| Compound | Case | Theory | Remark | Result |
|---|---|---|---|---|
| [Sn(C₂H₃O₂)(OH)(H₂O)]⁰(aq) | distorted trigonal pyramidal, singlet, ligand bound by 1 carboxyl O; ligand, in any protonation state: acetate | B3LYP-D4/C-PCM with no outer waters | - | bond length from Sn to the ligand's carboxyl O 2.219 Å; bond length from Sn to hydroxide 2.066 Å; bond length from Sn to water 2.328 Å |
| m-HfO₂ | Ca_Hf-Ta_Hf complex, q = -2, S = 1/2, approximately C1 symmetry | r²SCAN on HSE06 geometries | - | net spin on all the Ca atoms 0.00 electrons; net spin on all the Hf atoms 0.12 electrons; net spin on all the O atoms 0.26 electrons; net spin on all the Ta atoms 0.62 electrons |
| single-layer In₂Se₃ (α-In₂Se₃ prototype) | in a form with sixfold metals and the middle anion off-centre, on its own relaxed lattice | GGA-PBEsol | not checked against measurements | energy relative to the polar form -27.18 meV per 5-atom cell |
| amorphous In-Ga-Zn oxide (In:Ga:Zn = 3:2:1) | O atom (bonded to 3 In; 1.57 Å from the defect) at interstitial H (charge -1; as a hydroxyl; nearest metals Ga at 2.3 Å, In at 2.5 Å, Ga at 2.5 Å, In at 2.6 Å and In at 2.9 Å) | LAK on r²SCAN geometries | such values missed their lab check; a learned potential made the glass; metals trap two of the electrons, and in HSE06 such forms are almost never as stable as charge +1; includes a lasting rearrangement of the glass | quadrupole coupling C_Q of ¹⁷O 3.49 MHz |
| [TeO(C₃H₃O₄)₂(OH)₃]− in water | octahedral, singlet, ligand bound by 2 carboxyl O, protonated at carboxyl O ×2; ligand, in any protonation state: malonate | ωB97M-V/SMD//B3LYP-D4 with 12 explicit outer waters | - | total intrinsic atomic orbital charge on the outer waters -0.20 e |
| α-Al₂O₃ | Ge_Al-Hf_Al complex, charge +1, spin 1/2, about C3 symmetry, nucleus: Ge with 3 O at 1.83 Å, part of the defect and with the most spin | r²SCAN on HSE06 geometries | this charge is never the stable one; the isotropic part lacks core polarization | isotropic ⁷³Ge hyperfine coupling a -1080 MHz; axial ⁷³Ge hyperfine coupling b (A∥ = a + 2b) -12.7 MHz |
| Si₃H₈ adsorbed on Cl-precovered (8.9 nm⁻²) Si-terminated Mo₃Si(110) | slab cell with a surface area of 1.35 nm² | rev-vdW-DF2 | this method missed its lab check on clean surfaces | adsorption energy (negative if bound) -0.38 eV |
| OH-covered a-SiO₂ with 4.1 OH sites per nm² | reaction O-H* + O-InEt2* → (O)2InEt* + C2H6 (later ligand exchange; following O-H* + InEt3 → O-InEt2* + C2H6; the grafted In is bonded to one O and one OH of the surface), A_cell = 1.45 nm² | r²SCAN+rVV10 | one patch of a glass that a learned potential made | zero-point correction to the activation barrier -0.13 eV; zero-point correction to the reaction energy (to the separated products) -0.02 eV |